Calculated properties

compound & symmetry & system & method & result \\
\hline
NaBaAgGeS$_{4}$ & I$\bar{4}$ & in the NaBaAgSnS$_{4}$ lattice & DSH & theoretical smallest valence-to-conduction band gap at the same k-point 3.508 eV \\
Sn3HfS3Se5 & P3m1 & - & r²SCANh & theoretical smallest valence-to-conduction band gap at the same k-point 1.891 eV; median energy of optical transitions 5.573 eV \\